Crystal  Symmetry  Case  Theory  Remark  Result
amorphous-phase InGaZnO$_4$  -  O atom (bonded to 2 In, 1 Ga and 1 Zn; 2.98 Å from the defect) at an O vacancy holding two H (charge 0; as one H on metal and a hydroxyl; the missing O was bonded to 3 In; nearest metals In at 2.0 Å, In at 2.2 Å, In at 2.3 Å, Zn at 3.0 Å and In at 3.2 Å)  LAK on r2SCAN geometries  such values missed their lab check; a learned potential made the glass; includes a lasting rearrangement of the glass  ¹⁷O QCC (C_Q) -1.53 MHz
extra hydrogen atom in an interstitial position near the boundary between HfO$_2$/SiO$_2$ and the (001) face of Si$_{0.75}$Ge$_{0.25}$ strained to match silicon  -  1.4 Å into the amorphous SiO2 from interface 1, the upper (001) face of Si0.75Ge0.25 against SiO2, bonded to 2 Si at charge +1, bonded to 1 Si at charge -1, Fermi level at the VBM of Si0.75Ge0.25, against H2 molecules  HISS  one site in one model; its rebonding leaves an atom further out short of a bond; not checked against measurements  formation energy of the defect with charge q = 0 1.07 eV; formation energy of the defect with charge q = -1 2.00 eV
Ge dangling bond back-bonded to three Ge atoms near the GeO$_2$/Ge(001) interface  -  1.5 Å into the Ge from interface 2, total charge 0, reaction: Ge-H + HF → Ge-F + H2  r2SCAN + transition-state theory with a kT/h prefactor  one path at one site in one model; not checked against measurements  base-10 logarithm of the reverse rate constant (s⁻¹) including zero-point energy at 125 °C -7.6; base-10 logarithm of the reverse rate constant (s⁻¹) including zero-point energy at 400 °C 1.0
Br/Al(100) with 3.1 Br atoms nm⁻² adsorbed on the originally clean surface  -  reaction Br(g) → Br(surface), 1.27 nm² cell  rev-vdW-DF2//r2SCAN+rVV10  r2SCAN+rVV10 missed its lab check; a rebuilt layer, which a real surface needn't reach  cumulative average reaction energy up to this coverage, starting from zero -3.10 eV
indium zinc oxide (amorphous, 1 In per 1 Zn)  -  Zn atom (bonded to 5 O; 3.00 Å from the defect) at interstitial H (charge -1; as H on metal; nearest metals In at 1.8 Å, In at 1.9 Å, Zn at 2.9 Å, Zn at 3.0 Å and Zn at 3.2 Å)  r2SCAN  such values missed their lab check; a learned potential made the glass; usually not the lowest form at this charge  C_Q(⁶⁷Zn) 25.3 MHz; quadrupole asymmetry parameter η 0.51
aqueous conversion of [Ge(C4H4O5)(OH)3]⁻ (trigonal bipyramidal, singlet, ligand bound by 1 alcohol O and 1 carboxyl O, protonated at carboxyl O) to [Ge(C4H3O5)(OH)2]⁻ (square pyramidal, singlet, ligand bound by 1 alcohol O and 2 carboxyl O)  -  balanced by liquid water; ligand, in any protonation state: L-malate  ωB97M-V/SMD//B3LYP-D4 with no outer waters  not checked against measurements  standard Gibbs energy change at 25 °C 15.0 kJ mol⁻¹
α-Al2O3  R-3c  Sn on Al's site, net spin 1 μB at charge 0 and 0 μB at charge -1  HISS  one charge is never the lowest (negative U); such values missed their lab check  emission FWHM at 0 K for electron capture in charge state 0 0.75 eV; emission FWHM at 0 K for hole capture in charge state -1 0.71 eV
polar orthorhombic (Pca21) Hf0.5Zr0.5O2 with Ba on 3.12% of the cation sites and compensating vacancies on 1.56% of the O sites  -  (111) film at +2% biaxial strain, one quasi-random Zr16Hf15BaO63 cell, uniform polarization reversal with oxygen crossing the cation planes, through Pbcm  r2SCAN+rVV10  -  average anion displacement relative to the cations 0.730 Å; average dynamical charge per anion along the switching path -2.04 e